Computed values

compound & space group & system & functional & remark & result \\
\hline
Y$_4$InGaN$_2$ & No. 187 & - & PET-OMat-S (machine-learned potential) & - & C$_{44}$ 49.08 GPa; Poisson's ratio from the Hill-averaged bulk and shear moduli 0.234; aggregate compressional wave velocity V$_P$ 5.176 km s⁻¹; transverse acoustic velocity v$_T$ in polycrystalline form 3.050 km s⁻¹; Θ$_D$ (elastic) 367.3 K \\
double perovskite Sr$_2$YSbO$_6$ & - & at 8 GPa & HSE06+BSE & - & E$_b$ (lowest direct exciton) 0.982 eV; n(589 nm) with excitonic effects 1.938 \\
TaCoAl & P-62m & - & PBEsol+DMFT & - & largest screened d-shell local moment in the paramagnetic phase 0.233 μB; max. instantaneous d moment 1.457 μB; quasiparticle mass enhancement factor m*/m$_b$ 1.268 \\
SrCaFeGeO$_6$ & No. 119 & - & hybrid DFT (HSE06) & - & net magnetic moment μ 0.40 μB per atom \\
HfNb$_4$ & No. 12 & lattice fixed to that of TiNb$_4$ & vdW-DF2 & - & average DOS within approximately ±0.2 eV of the Fermi level 1.455 states/eV per atom \\
In$_6$NP$_4$As & No. 156 & - & BEEF-vdW & - & volume 25.5 Å3/atom \\
A15 Cr$_3$Ge & - & ε$_{biax}$ = -4.5% in the (111) plane, all other strains zero & DFT (PBEsol) & - & total energy per atom referenced to zero strain 103.1 meV/atom; average of the two in-plane principal stresses (tension taken as positive) -33.97 GPa \\
Rb$_2$CaSe$_2$O$_8$ & No. 166 & -2.25% (0001) biaxial strain & DFT (PBEsol) & - & volume 15.0 Å3/atom \\
MgHg$_2$ZnSe$_4$ & No. 40 & - & hybrid DFT (HSE06) & doubtful: it includes the strain energy of another functional's geometry & ΔE relative to the I$\bar{4}$2m configuration 8.607 meV/atom \\
gamma-lithium orthophosphate & - & ε$_{biax}$ = +3% in the (010) plane, all other strains zero & DFT (r2SCAN) & - & average nearest-neighbor distance 1.706 Å; shortest center-to-vertex distance in the O coordination polyhedron 1.548 Å; maximum first-shell O–neighbour separation r$_{max}$ 1.553 Å \\
TaNO & C2/m & +1.6% biaxial strain in the (100) plane & DFT (r2SCAN) & - & electron effective mass 1.25 m0 \\
Nb2SeS & Cm & +1% biaxial strain in the (001) plane & AM05 & - & average DOS within approximately ±0.4 eV of the Fermi level 0.655 states/eV per atom \\
ordered PtSe$_{1.8}$Te$_{0.2}$ & No. 8 & uniaxially strained by -3.6% along [001] & r2SCAN+D3(BJ) & - & cell length a 12.56 Å; lattice constant b 3.810 Å; c-axis lattice parameter 13.53 Å; density 9.478 g cm⁻³; average nearest-neighbor distance 2.514 Å; shortest center-to-vertex distance in the Pt coordination polyhedron 2.498 Å \\
TaV3Pd4 & Amm2 & - & DFT (r2SCAN) & - & average DOS within approximately ±0.4 eV of the Fermi level 0.843 states/eV per atom; ΔE relative to the I4mm configuration -14.46 meV/atom \\
YPtSn & No. 216 & - & hybrid DFT (HSE06) & - & average DOS within approximately ±0.2 eV of the Fermi level 0.808 states/eV per atom; average electron speed at the Fermi level 4.037 10⁵ m/s; Hill shear modulus 34.76 GPa; Hill-averaged Young's modulus 93.61 GPa; C$_{11}$ 165.9 GPa; C$_{12}$ 69.50 GPa \\
Co$_4$Ag$_3$ & No. 166 & - & PBEsol+DMFT & - & calculated energy gap 0.00 eV \\